Calculated properties

When ZrI2 (phase not stated) is measured, the formation enthalpy is -62 kcal/mol (298 K).
Q: What does r²SCAN+rVV10 give for ZrI2 (P-1)?
A: The formation energy is -0.99 eV per atom.

Task: estimate the HSE06 hybrid DFT result for Gd<sub>2</sub>SnI<sub>2</sub> (No. 164).
Answer: calculated least direct gap 0.71 eV

Task: estimate the r2SCAN meta-GGA result for Mg<sub>2</sub>Pd<sub>2</sub>In (No. 166).
Answer: calculated band gap 0.00 eV

Q: What does r2SCAN meta-GGA give for Nb5W4Fe (P4/mmm)?
A: The states at the Fermi level per eV per atom of its element (Nb 4d) is 0.47, the states at the Fermi level per eV per atom of its element (W 5d) is 0.47 and the states at the Fermi level per eV per atom of its element (Fe 3d) is 0.57.